Crystal  Case  Theory  Remark  Result
cubic La2O3  P on the La site, on the 8a site with 6 O neighbours at a mean 2.45 Å  HSE  -  d_NN(P–O) at q = +2 1.53 angstrom; P off-site displacement, q = +2 0.83 angstrom; d_NN(P–O) at q = 0 1.64 angstrom; P off-site displacement, q = 0 0.75 angstrom
tetragonal perovskite BaTiO3  P on the O site, on the 1b site with 2 Ti neighbours at a mean 2.05 Å  r²SCAN  the perfect host is probably unstable at 0 K; this charge state isn't settled  d_NN(P–O) at q = +7 1.53 angstrom; P off-site displacement, q = +7 1.50 angstrom